DFT results

* filled skutterudite LaOs4P12 [Im-3]: SCAN (remark: doubtful: it includes the strain energy of another functional's geometry) ΔHf -0.7 eV/atom
* LuAlTa2O8 [P2, #3]: PBEsol ΔHf -3.2 eV/atom
* BiSbS3 [C2/m, #12]: LDA ΔHf -0.4 eV/atom
* YSc2In2N5 [R3m, #160]: LDA ΔHf -1.3 eV/atom
* Cs3Cl2I [P-6m2, #187]: LDA (remark: doubtful: it includes the strain energy of another functional's geometry) ΔHf -2.0 eV/atom
* Mg2SnSiN4 [I-4, #82]: PET-OMat-S+D3(BJ) (machine-learned potential) ΔHf -0.9 eV/atom
* KLaCd2O4 [P4/mmm, #123]: SevenNet-0 (machine-learned potential) ΔHf -1.7 eV/atom
* Sr2TiZrO6 [P4/mmm, #123]: LDA (remark: doubtful: it includes the strain energy of another functional's geometry) ΔHf -3.6 eV/atom